Computed values

compound, space group, case, theory, remark, result
β-Si3N4, P63/m, "K on Si's site, charge -3, K relaxed off the site, like an interstitial beside a vacancy, no free-carrier scattering, 1e20 defects/cm³, averaged over directions", HSE06 (partly with r²SCAN force constants) + T-matrix and Boltzmann transport, "the same calculation in r2SCAN missed its lab check on dopants that give free carriers; the defect's scattering is probably a little low; this method makes the pure crystal's conductivity far too high; rough, as a distortion around the defect is nearly unstable", "κL (300 K, boundary MFP 20 nm) 15.3 W/m-K; κL (300 K, boundary MFP 100 nm) 27.8 W/m-K; κL (300 K, boundary MFP 1000 nm) 47.8 W/m-K"
cubic InAs, "F-43m, No. 216", "lanthanum on the indium site (La_In), neutral point defects, number density 1·10²⁰ cm⁻³", HSE06 (partly with r²SCAN force constants) + T-matrix and Boltzmann transport, "the same calculation in r2SCAN missed its lab check; from a small supercell, whose images affect the defect strongly", lattice thermal conductivity at 300 K with defect scattering from the mass difference only 26.1 W/m-K; lattice thermal conductivity at 300 K with defect scattering from force-constant changes only 11.5 W/m-K
cubic BAs, -, "nickel on the boron site (Ni_B), q = +1, without phonon-carrier scattering", PBEsol (partly with r²SCAN force constants) + T-matrix and Boltzmann transport, "the same calculation in r2SCAN missed its lab check on dopants that give free carriers; rough, as it's largely extrapolated to long waves; rough, as its electronic state depends on the k-points; the force constants are rough; sensitive to a small gap between the defect's levels", 300 K lattice thermal conductivity at a defect density of 1E21 cm-3 24.5 W/m-K
zincblende GeSi, -, "strontium on the silicon site (Sr_Si), ordered structural model, charge-neutral, strontium displaced from the lattice site on relaxation, like an interstitial with an adjacent vacancy", r²SCAN + T-matrix and Boltzmann transport, "this method missed its lab check; rough, as its electronic state depends on the k-points; the real, disordered material conducts heat much less well; rough, as an atom is too loosely held to be harmonic; sensitive to a small gap between the defect's levels", "κL at 300 K with 1 × 10¹⁷ defects/cm³ 126 W/m-K; lattice thermal conductivity κL (300 K, 1e18 defects/cm³) 116 W/m-K; κL at 300 K with 1 × 10¹⁹ defects/cm³ 74.0 W/m-K; κ_latt(300 K) at a defect concentration of 1×10²⁰ cm⁻³ 26.7 W/m-K"
4H-SiC, -, "rhenium on the carbon site (Re_C), polytype 4H, site C(k), defect charge +3, Re off-site after relaxation, scattering by free carriers excluded, direction-averaged", r²SCAN + T-matrix and Boltzmann transport, "this method missed its lab check on dopants that give free carriers; the defect's scattering is probably a little low; rough, as it's largely extrapolated to long waves", 300 K lattice thermal conductivity at a defect density of 1E21 cm-3 29.2 W/m-K
diamond (C), -, "selenium on a lattice site (Se_C), 1 × 10²⁰ cm⁻³ defects in the +1 charge state, 1 unpaired electron each, excluding scattering by free carriers", HSE06 (partly with r²SCAN force constants) + T-matrix and Boltzmann transport, "the same calculation in r2SCAN missed its lab check on dopants that give free carriers; leaves out scattering by the defect's spin or reorientation; from a small supercell, whose images affect the defect strongly", "κL (300 K, boundary MFP 20 nm) 59.0 W/m-K; κL (300 K, boundary MFP 100 nm) 139 W/m-K; κL (300 K, boundary MFP 1000 nm) 222 W/m-K"
wurtzite GaN, P63mc, "interstitial As, charge +3, no free-carrier scattering, 1e20 defects/cm³, averaged over directions", r²SCAN + T-matrix and Boltzmann transport, this method missed its lab check on dopants that give free carriers; the defect's scattering is probably a little low, "κL (300 K, boundary MFP 20 nm) 12.9 W/m-K; κL (300 K, boundary MFP 100 nm) 23.5 W/m-K; κL (300 K, boundary MFP 1000 nm) 37.4 W/m-K"
zinc-blende BP, F-43m, "interstitial Ni, charge +1, 1 unpaired electron, no free-carrier scattering, 1e20 defects/cm³", r²SCAN + T-matrix and Boltzmann transport, this method missed its lab check on dopants that give free carriers; leaves out scattering by the defect's spin or reorientation; sensitive to a small gap between the defect's levels, "κL (300 K, massless defect, IFC perturbation only) 190 W/m-K"
ZnInGaO4, "R3m, No. 160", "manganese on the zinc site (Mn_Zn), ordered cell, q = +3, 2 unpaired spins, no phonon-electron scattering, isotropic average", r²SCAN + T-matrix and Boltzmann transport, "this method missed its lab check on dopants that give free carriers; the defect's scattering is probably a little low; leaves out scattering by the defect's spin or reorientation; the real, disordered material conducts heat much less well", "κL at 300 K with 1 × 10¹⁷ defects/cm³ 24.0 W/m-K; lattice thermal conductivity κL (300 K, 1e18 defects/cm³) 23.7 W/m-K; κL at 300 K with 1 × 10¹⁹ defects/cm³ 22.1 W/m-K; κ_latt(300 K) at a defect concentration of 1×10²⁰ cm⁻³ 16.0 W/m-K; 300 K lattice thermal conductivity at a defect density of 1E21 cm-3 8.52 W/m-K"
wurtzite AlN, "P63mc, No. 186", "iridium on the aluminum site (Ir_Al), q = -1, S = 3/2, without phonon–carrier scattering, orientational average", r²SCAN + T-matrix and Boltzmann transport, this method missed its lab check on dopants that give free carriers; the defect's scattering is probably a little low; leaves out scattering by the defect's spin or reorientation, "κL at 300 K with 1 × 10¹⁷ defects/cm³ 341 W/m-K; lattice thermal conductivity κL (300 K, 1e18 defects/cm³) 322 W/m-K; κL at 300 K with 1 × 10¹⁹ defects/cm³ 256 W/m-K; κ_latt(300 K) at a defect concentration of 1×10²⁰ cm⁻³ 112 W/m-K; 300 K lattice thermal conductivity at a defect density of 1E21 cm-3 25.4 W/m-K"
c-In2O3, -, "iridium on the indium site (Ir_In), In site with S6 point symmetry, q = +1, N_unpaired = 1, no scattering by free carriers", r²SCAN + T-matrix and Boltzmann transport, this method missed its lab check on dopants that give free carriers; the defect's scattering is probably a little low; leaves out scattering by the defect's spin or reorientation, "κL at 300 K with 1 × 10¹⁷ defects/cm³ 13.4 W/m-K; lattice thermal conductivity κL (300 K, 1e18 defects/cm³) 13.4 W/m-K; κL at 300 K with 1 × 10¹⁹ defects/cm³ 13.3 W/m-K; κ_latt(300 K) at a defect concentration of 1×10²⁰ cm⁻³ 12.7 W/m-K; 300 K lattice thermal conductivity at a defect density of 1E21 cm-3 9.34 W/m-K"
wurtzite InN, P63mc, "C on N's site, neutral, 1 unpaired electron, averaged over directions", r²SCAN + T-matrix and Boltzmann transport, "this method missed its lab check; leaves out scattering by the defect's spin or reorientation; rough, as its electronic state depends on the k-points; sensitive to a small gap between the defect's levels", "κL at 300 K with 1 × 10¹⁷ defects/cm³ 118 W/m-K; lattice thermal conductivity κL (300 K, 1e18 defects/cm³) 116 W/m-K; κL at 300 K with 1 × 10¹⁹ defects/cm³ 102 W/m-K; κ_latt(300 K) at a defect concentration of 1×10²⁰ cm⁻³ 56.4 W/m-K; 300 K lattice thermal conductivity at a defect density of 1E21 cm-3 16.6 W/m-K"